Simulation summary

| crystal | space group | system | method | result |
|---|---|---|---|---|
| (001) orthorhombic Hf3CoGe2 surface | Pnma | 10.3 Å thin film | DFT-r2SCAN | electronic density of states near the Fermi level (within about 0.2 eV) 0.652 states/eV per atom |
| Zr2AgAl | I4/mmm | - | DFT-PBEsol | electronic density of states near the Fermi level (within about 0.2 eV) 0.935 states/eV per atom; ⟨v_F⟩ 4.030 10⁵ m/s |
| ZrAu3 | Pmmn | (100) surface, 7.2 Å film | DFT-PBEsol | electronic density of states near the Fermi level (within about 0.2 eV) 0.876 states/eV per atom |
| (100) orthorhombic WRh3 surface | Pmmn | 10.8 Å thin film | DFT-HSE06 | electronic density of states near the Fermi level (within about 0.2 eV) 0.749 states/eV per atom |
| hexagonal Ti3Mo3Ge2Si | P-62m | - | DFT-r2SCAN | electronic density of states near the Fermi level (within about 0.2 eV) 0.761 states/eV per atom |
| (001) tetragonal MnSi2 surface | I4/mmm | 14.6 Å thin film | HISS | electronic density of states near the Fermi level (within about 0.2 eV) 0.208 states/eV per atom; spin polarisation of the electronic states near the Fermi level -14.84 %; highest spin magnetic moment among all atomic sites 2.990 μB |
| CrPtNi3 | C2/m | (100) surface, 12.7 Å film | r2SCAN+rVV10 | electronic density of states near the Fermi level (within about 0.2 eV) 1.386 states/eV per atom |
| Fe3Pt | - | film with its surfaces parallel to the (100) planes, approximately 7 Å thick | DFT-PBEsol | electronic density of states near the Fermi level (within about 0.2 eV) 1.067 states/eV per atom; spin polarisation of the electronic states near the Fermi level -56.99 %; highest spin magnetic moment among all atomic sites 2.983 μB |